- gas-phase reaction Hf(NH2)2(NMe2)2 → Hf(NH2)(NMe2)2 + NH2: a collision-limit estimate on ωB97M(2)//PBE0-D3(BJ) (remark: not checked against measurements) maximum possible log10 k∞ at 200 °C, k∞ in s⁻¹ -30.9, maximum possible log10 k∞ at 300 °C, k∞ in s⁻¹ -22.5, maximum possible log10 k∞ at 400 °C, k∞ in s⁻¹ -16.5
- gas-phase reaction GaHF2 → GaHF + F: a collision-limit estimate on CCSD(T)//PBE0-D3(BJ) (remark: not checked against measurements) maximum possible log10 k∞ at 200 °C, k∞ in s⁻¹ -41.9, maximum possible log10 k∞ at 300 °C, k∞ in s⁻¹ -31.6, maximum possible log10 k∞ at 400 °C, k∞ in s⁻¹ -24.3
- gas-phase reaction AuMe3(thf) → AuMe3 + THF, thf: tetrahydrofuran: a collision-limit estimate on ωB97M(2)//PBE0-D3(BJ) (remark: not checked against measurements) maximum possible log10 k∞ at 200 °C, k∞ in s⁻¹ 9.1, maximum possible log10 k∞ at 300 °C, k∞ in s⁻¹ 10.7, maximum possible log10 k∞ at 400 °C, k∞ in s⁻¹ 11.9
- the gas-phase reaction ZrF3(OH) → ZrF2(OH) + F: a collision-limit estimate on ωB97M(2)//PBE0-D3(BJ) (remark: not checked against measurements) maximum possible log10 k∞ at 200 °C, k∞ in s⁻¹ -54.1, maximum possible log10 k∞ at 300 °C, k∞ in s⁻¹ -41.7, maximum possible log10 k∞ at 400 °C, k∞ in s⁻¹ -33.0
- gas-phase reaction BEt2 → BEt + Et: a collision-limit estimate on r2SCAN-D4//PBE0-D3(BJ) (remark: not checked against measurements) maximum possible log10 k∞ at 200 °C, k∞ in s⁻¹ -16.2, maximum possible log10 k∞ at 300 °C, k∞ in s⁻¹ -10.0, maximum possible log10 k∞ at 400 °C, k∞ in s⁻¹ -5.7
- the gas-phase reaction Hf(CH2tBu)(NMe2)3 → Hf(NMe2)3 + CH2tBu: a collision-limit estimate on CCSD(T)//PBE0-D3(BJ) (remark: not checked against measurements) maximum possible log10 k∞ at 200 °C, k∞ in s⁻¹ -14.9, maximum possible log10 k∞ at 300 °C, k∞ in s⁻¹ -8.7, maximum possible log10 k∞ at 400 °C, k∞ in s⁻¹ -4.3
- gas-phase reaction Ga(vinyl)3 → Ga(vinyl)2 + vinyl: a collision-limit estimate on ωB97M-V//PBE0-D3(BJ) (remark: not checked against measurements) maximum possible log10 k∞ at 200 °C, k∞ in s⁻¹ -20.1, maximum possible log10 k∞ at 300 °C, k∞ in s⁻¹ -13.2, maximum possible log10 k∞ at 400 °C, k∞ in s⁻¹ -8.3
- gas-phase reaction GaMe2(acac) → GaMe(acac) + Me, acac: acetylacetonato: a collision-limit estimate on PBE0-D3(BJ) (remark: not checked against measurements) maximum possible log10 k∞ at 200 °C, k∞ in s⁻¹ -16.8, maximum possible log10 k∞ at 300 °C, k∞ in s⁻¹ -10.6, maximum possible log10 k∞ at 400 °C, k∞ in s⁻¹ -6.3